Computed values

Task: estimate the DFT-r2SCAN result for an In atom (bonded to 6 O at 2.12 to 2.47 Å) in amorphous InGaZnO4 of low density (5.53 g/cm³) (defect-free, quenched sample 6) (remark: such values missed their lab check, which had only other elements; a learned potential made the glass).
Answer: quadrupole coupling C_Q of ¹¹⁵In 128 MHz and field-gradient asymmetry η 0.77